Simulation summary

| Crystal | Symmetry | Theory | Maximum TSM electromechanical coupling k² [%] | Largest thin-film piezoelectric coefficient e31,f [C/m2] | Largest piezoelectric energy harvesting (PEH) figure of merit [GPa] |
|---|---|---|---|---|---|
| SiPN3 | P21 | r²SCAN | 2.2 | 0.42 | 2.5 |
| CdMg3Te4 | P-43m, no. 215 | r²SCAN+rVV10 and r²SCAN | 1.4 | 0.14 | 0.3 |
| BiCa2O6Sb | R3, no. 146 | r²SCAN | 12.0 | 1.31 | 7.5 |
| O5SrTi2 | C2, no. 5 | r²SCAN | 2.4 | 0.86 | 2.6 |
| AgCd2AlSe4 | I-42m | r²SCAN+rVV10 and r²SCAN | 4.3 | 0.31 | 1.2 |
| SnO | P212121 | r²SCAN | 5.0 | 0.40 | 1.3 |
| AlGaSb2 | P-4m2, no. 115 | r²SCAN+rVV10 and r²SCAN | 0.5 | 0.15 | 0.2 |
| BeS2Zn | Cm, no. 8 | r²SCAN | 0.1 | 0.06 | 0.04 |
| B3CaHO6 | Pna21, no. 33 | r²SCAN | 2.5 | 0.28 | 1.3 |
| Co4MgS8Zn | F-43m, no. 216 | r²SCAN | 0.4 | 0.17 | 0.26 |
| AsRuTa | F-43m, no. 216 | r²SCAN | 0.7 | 0.46 | 0.82 |
| AsH2LiO4 | Pna21, no. 33 | r²SCAN | 6.2 | 0.24 | 1.2 |
| P3RhSi3 | P21, no. 4 | r²SCAN | 0.0 | 0.10 | 0.06 |
| MnNa6O4 | P63mc, no. 186 | r²SCAN+U and HSE06 | 1.6 | 0.26 | 0.85 |
| BaN4Ta2 | Cc, no. 9 | r²SCAN | 25.8 | 1.31 | 12.9 |
| B2Cu2S3Se | C2, no. 5 | r²SCAN | 0.3 | 0.22 | 0.6 |
| HgMg3S4 | P-43m, no. 215 | r²SCAN | 5.3 | 0.36 | 1.7 |
| Cu6NbS8Ta | P-4m2, no. 115 | r²SCAN | 0.9 | 0.13 | 0.31 |
| AlFeRhTi | F-43m, no. 216 | r²SCAN | 0.9 | 0.82 | 1.4 |
| Cu2InBS4 | I-4 | r²SCAN | 1.7 | 0.31 | 1.0 |
| GdNiBi | F-43m | r²SCAN and HSE06 | 0.5 | 0.24 | 0.32 |
| IrSiS | P21 | r²SCAN | 0.1 | 0.11 | 0.07 |
| NiSc2TiO6 | R3 | r²SCAN+U and HSE06 | 1.3 | 0.28 | 0.46 |
| FeLiO10Se4 | Pnc2, no. 30 | r²SCAN+U and HSE06 | 0.1 | 0.16 | 0.27 |
| Nb2Ir2InSb | I-42d | r²SCAN | 4.4 | 1.18 | 5.0 |
| alpha-AlBaF5 | - | r²SCAN | 0.7 | 0.15 | 0.3 |
| GeO4Ti | I-4m2, no. 119 | r²SCAN | 1.4 | 0.68 | 4.1 |
| TiMoTe3F | P3m1 | r²SCAN+rVV10 and HSE06 | 2.0 | 0.24 | 0.86 |
| BaGe3O9Zr | P-6c2, no. 188 | r²SCAN | 0.1 | 0.07 | 0.06 |
| IP7Sr2 | P213, no. 198 | r²SCAN+rVV10 and r²SCAN | 2.8 | 0.25 | 0.6 |
| AgCuF6 | P312, no. 149 | r²SCAN and HSE06 | 0.1 | 0.07 | 0.09 |
| Bi2Se2Te | R3m, no. 160 | r²SCAN+rVV10 and r²SCAN | 1.2 | 0.47 | 0.3 |